Computed values

hybrid DFT (HSE06) predicts that Si on Se's site in MgZn3Se4 (space group P-43m) (an ordered alloy) has a distance from the Si atom to its nearest neighbour, Se (charge +4) of 2.33 Å, a displacement of the Si atom from the lattice site (charge +4) of 2.43 Å, a distance from the Si atom to its nearest neighbour, Zn (charge +2) of 2.30 Å, a displacement of the Si atom from the lattice site (charge +2) of 1.82 Å, a distance from the Si atom to its nearest neighbour, Zn (charge 0) of 2.38 Å and a displacement of the Si atom from the lattice site (charge 0) of 0.69 Å.
DD-RSH-CAM gives Si on Pb's site in rock-salt PbSe (space group Fm-3m) a distance from the Si atom to its nearest neighbour, Se (charge +2) of 2.28 Å, a displacement of the Si atom from the lattice site (charge +2) of 0.83 Å, a distance from the Si atom to its nearest neighbour, Se (charge 0) of 2.50 Å and a displacement of the Si atom from the lattice site (charge 0) of 0.36 Å.